Computed values

When Sb₄Te₃Se₃ in Cm, monoclinic is calculated with r2SCAN+rVV10, the geometric thickness of one layer (without vdW radii) is 7.15 Å, the interlayer distance in the bulk crystal is 10.05 Å and the shortest interlayer contact is 3.80 Å.
When RbAl(NH2)4 in P4/n is calculated with r2SCAN+rVV10, the calculated Eg (1L) is 3.64 eV and the calculated smallest direct gap of the isolated layer is 3.67 eV.
When a Rh vacancy (VRh) in RhSbSe in P2₁3, cubic is calculated with r2SCAN with HSE06 band edges, the acceptor ionization energy (0/−1) is 0.59 eV, the (0/−1) acceptor level below the conduction band is 0.60 eV, the (−1/−2) double acceptor level above the valence band is 0.92 eV, the (−1/−2) double acceptor level below the conduction band is 0.27 eV, the (−2/−3) triple acceptor level above the valence band is 0.96 eV and the (−2/−3) triple acceptor level below the conduction band is 0.23 eV.
When PdInTe₄ in C2/m, monoclinic is calculated with r2SCAN+rVV10, the work function of the layer is 5.09 eV, the geometric thickness of one layer (without vdW radii) is 3.51 Å, the interlayer distance in the bulk crystal is 5.40 Å and the shortest interlayer contact is 3.30 Å.
When BaSr₃S₄ (111) in P4/mmm, tetragonal (outermost layer half a plane of BaS, subsurface SrS, from the bulk band edges) is calculated with HSE06, the ionization energy is 5.05 eV.
We ran r²SCAN on La₂MgPt₄Si₃ (001) in P4̄m2, tetragonal (outermost layer MgSi, subsurface Pt) and found that its WF is 3.12 eV.
We ran HSE06 on RbLuS₂ (101̄1) in R3̄m, rhombohedral (outermost layer half a plane of Rb, subsurface S, from the bulk band edges) and found that its electron affinity χ is 1.47 eV.
When O on As's site in MgCdGe2As4 in I-4 is calculated with r2SCAN+rVV10 with HSE06 band edges, the no. of unpaired electrons for defect charge +1 is 0.00, the no. of unpaired electrons for defect charge 0 is 1 and the no. of unpaired electrons for defect charge -1 is 0.00.
We ran r²SCAN on PrOs₄B₄ (110) in P4₂/n, tetragonal (outermost layer half a plane of Pr, subsurface B) and found that its WF is 3.14 eV.
When CsSnSe₃ (010) in P1̄, triclinic (outermost layer Cs, subsurface Se, from the bulk band edges) is calculated with r2SCAN+rVV10, the electron affinity χ is 3.35 eV.
We ran DD-RSH-CAM on a H interstitial (Hᵢ) in BaB₂Se₄ in Cc, monoclinic and found that its (+1/−1) transition level above the valence band is 1.42 eV and its (+1/−1) transition level below the conduction band is 2.02 eV.
When a neutral S vacancy in ZnS in P3m1 (site 1a at 0 0 0.45, S-rich) is calculated with r²SCAN, the defect formation energy is 4.00 eV.
When an O vacancy (VO) in KLi₄NbO₅ in P1̄, triclinic (site multiplicity 2, Wyckoff letter i, coordinates 0.42, 0.71, 0.87) is calculated with r2SCAN with HSE06 band edges, the no. of unpaired electrons for defect charge +2 is 0.00, the no. of unpaired electrons for defect charge +1 is 1, the no. of unpaired electrons for defect charge 0 is 0.00 and the no. of unpaired electrons for defect charge -1 is 1.
When the (001) surface of Ag6BiF12 in P-1 (ending in F over Ag and F, from the bulk band edges) is calculated with HSE06, the electron affinity χ is 5.80 eV.
When ZrTiSi₂Se₂ (001) in P4mm, tetragonal (outermost layer Se, subsurface Zr) is calculated with r²SCAN, the WF is 4.88 eV.
When antisite Bi on the Lu sublattice (BiLu) in LuBiO₃ in C2/c, monoclinic (4c (0.25, 0.25, 0)) is calculated with r2SCAN with HSE06 band edges (remark: further charges may be stable), the (+2/0) transition level above the valence band is 1.72 eV and the (+2/0) transition level below the conduction band is 2.38 eV.
We ran r²SCAN on MoGa₄ (110) in Im3̄m, cubic (outermost layer MoGa₂, subsurface 2 Ga) and found that its WF is 4.11 eV.
When Sr₂Ru₇O₁₈ (010) in P1̄, triclinic (outermost layer O, subsurface RuO, O and O and, on the other side, outermost layer RuO₂, subsurface O) is calculated with r²SCAN, the averaged surface energy E_surf is 1.06 J m-2 and the average isotropic surface stress (positive = tensile) is 0.4 N/m.
When a random mixed crystal of Ni₂.₂₅Co₀.₇₅B in Pnma, orthorhombic is calculated with r²SCAN, the E_form is -0.19 eV per atom.
When NbMn₂ (101̄1) in P6₃/mmc, hexagonal (outermost layer half a plane of Mn, subsurface 2 Mn) is calculated with r²SCAN, the outward displacement of the outermost Mn atoms relative to the slab centre is -0.12 Å.
We ran r²SCAN on an isolated Mg impurity in Ce₃In in Pm3̄m, cubic (remark: it replaces In; with a chemical potential of -1.36 eV for the replaced atom) and found that its dissolution energy from the elemental solute is 0.25 eV.
When the (001) surface of Nb(S2)(P2S6) in Cmce (ending in S over 2 S) is calculated with r2SCAN+rVV10, the surface formation energy is 0.10 J m-2.
When MoOF in P3m1, trigonal is calculated with r2SCAN+U+rVV10, the E_exf per unit area is 27.3 meV/Å², the E_exfol/atom is 87 meV/atom, the exfoliation energy for a more favorable stacking order is 30.4 meV/Å² and the ΔV_vac across the monolayer is 1.04 eV.
When MnPt₄Zn₃ (101) in I4/mmm, tetragonal (outermost layer Pt, subsurface Zn, Pt and Mn) is calculated with r²SCAN, the WF is 4.84 eV.
When the (210) surface of Ca2NF in Fd-3m (ending in Ca over Ca2N2F2) is calculated with r²SCAN, the occupied surface-state level above the bulk VBM is 0.57 eV, the unoccupied surface-state depth (Ec − Ess) is 1.45 eV and the isotropic surface stress f (tensile positive) is 0.3 N/m.
We ran r²SCAN on Y₂FeCoGe₂C (201̄) in Cm, monoclinic (outermost layer Ge, subsurface Fe) and found that its WF is 4.82 eV.
We ran r²SCAN on La₃Cu₂Sn₂ (011) in Immm, orthorhombic (outermost layer Cu, subsurface Cu and, on the other side, outermost layer La, subsurface Sn) and found that its averaged surface energy E_surf is 1.11 J m-2 and its average isotropic surface stress (positive = tensile) is 0.6 N/m.
When Ba₅Ti₂N₆ (100) in P1̄, triclinic (outermost layer Ba, subsurface Ba, from the bulk band edges) is calculated with r²SCAN, the ionization energy is 1.80 eV.
When the O self-interstitial (Oᵢ) in tetragonal bismuth oxychloride in P4/nmm, tetragonal is calculated with HSE06, the (+1/0) donor level above the valence band is 0.54 eV, the donor ionization energy (+1/0) is 3.04 eV, the (0/−2) transition level above the valence band is 2.66 eV and the (0/−2) transition level below the conduction band is 0.92 eV.
When Tm₃Os (001) in Pnma, orthorhombic (outermost layer 2 Tm, subsurface Tm) is calculated with r²SCAN, the outward displacement of the outermost Tm atoms relative to the slab centre is -0.01 Å.
We ran r2SCAN+rVV10 with HSE06 band edges on F on S's site in Mg4Se3S in Pmn21 (in the growth that favours it most) and found that its formation energy (charge +1, Fermi level at VBM) is -1.09 eV, its formation energy (charge 0, Fermi level at VBM) is 1.83 eV and its formation energy (charge -1, Fermi level at VBM) is 5.17 eV.
We ran r2SCAN with HSE06 band edges on an O vacancy (VO) in CaP₄O₁₁ in Cmce, orthorhombic (16g site at (0.13, 0.15, 0.6), under growth conditions most favorable to the defect) (remark: further charges may be stable) and found that its formation energy (charge +1, Fermi level at VBM) is -0.66 eV and its formation energy (charge 0, Fermi level at VBM) is 0.69 eV.